stannite Cu2ZnGeS4 (I-42m), neutral Zn vacancy, 32-atom cell, from the pure elements; PBEsol; E_f 2.08 eV
In2GaAlN4 (Pm), neutral N vacancy (site 3 of 4), 32-atom cell, from the pure elements; r²SCAN; E_f 3.02 eV